[DFT-PBEsol] BaCdPF (P4/nmm, #129), neutral vacant cadmium site (Va_Cd), 32 atoms per supercell, pure elements as reference (remark: doubtful): defect formation enthalpy ΔHf = 1.94 eV